{"compound": "Cl-covered Ru(0001) at a coverage of 7.9 Cl atoms/nm², starting from the clean surface", "system": "removal of one surface atom as RuCl3(g), 0.76 nm² cell", "method": "rev-vdW-DF2//r2SCAN+rVV10", "remark": "not checked against measurements; an upper bound", "removal energy (at the easiest site found, with any ligands taken from the surface) [eV]": 7.24}
{"compound": "monoclinic HfO2(-111) hydroxylated to 2.3 bridged and 2.3 terminal OH groups/nm²", "system": "C atom (in C7H12HfNO; bonded to 3 H and N; one of 2 alike) of the adsorbed product of the step O-Hf(C5H5)(NMe2)2* + H2O → O-Hf(C5H5)(NMe2)(OH)* + HNMe2 (earlier: HfCp(NMe2)3 binds at O-H and loses NMe2 as HNMe2), coverage 0.76 per nm²", "method": "PBEsol ΔSCF on r2SCAN+rVV10 geometries", "remark": "not checked against measurements; the product may have lower forms", "core-level C 1s binding-energy shift (relative to C bonded to 3 H and N in gaseous HfCp(NMe2)3) [eV]": -0.64}
{"compound": "second transition state in the aqueous cleavage of the Si-H bond of SiH-H on an edge of a ten-atom cage cut from silicon and capped with H, as on a (100) face (a cluster model of silicon) by HF2⁻", "system": "3 further explicit waters, etchant at 1 mol/L, associative path; at this point: Si-H breaks and H transfer", "method": "ωB97M-V/SMD//B3LYP-D4", "Si-H Wiberg bond order (bond to the leaving group)": 0.30, "intrinsic atomic orbital charge on the central Si [e]": 0.62, "intrinsic atomic orbital charge on the leaving H [e]": -0.26}
{"compound": "Al3 N4 Y1", "space_group": "Cm", "system": "molybdenum on the yttrium site, an ordered alloy, with the pure elements as reservoirs", "method": "HSE06", "remark": "a hybrid suits this metal reservoir poorly; not checked against measurements", "formation energy with Fermi level at valence band top (charge -1) [eV]": 6.89}
{"compound": "GaN:Sn (P63mc, [Sn] = 1.2×10²¹ cm⁻³, 2.78% of Ga sites)", "system": "periodic array of neutral dopants, at the undoped r2SCAN lattice, no spin-orbit coupling", "method": "r2SCAN", "remark": "the same calculation in HSE06 missed its lab check", "Fermi level above the valence band edge [eV]": 3.460, "rise of the absorption edge [eV]": 1.322, "optical effective mass of the electrons [m_e]": 0.498, "unscreened plasma energy [eV]": 1.84}
{"compound": "Pt(MeCp)Me3 adsorbed on Si(100)-(2×1), with one F on each dimer atom", "system": "coverage 0.85 per nm², intact", "method": "r2SCAN+rVV10", "remark": "not checked against measurements", "adsorption energy (negative if bound) [eV]": -0.53}
{"compound": "Mg3Pt", "space_group": "P63/mmc", "system": "r2SCAN structure", "method": "HSE06", "mean Fermi velocity [×10⁵ m/s]": 9.13}
{"compound": "clean NiAl(110) surface", "system": "C atom (bonded to H and 2 C, and to Ni of the surface; one of 2 alike) of intact adsorbed thiophene, coverage 1.08 per nm²", "method": "r2SCAN ΔSCF on r2SCAN+rVV10 geometries", "remark": "its lab check passed, but had no case like this", "core-level C 1s binding energy (from the Fermi level, calibrated to one measured line) [eV]": 284.39}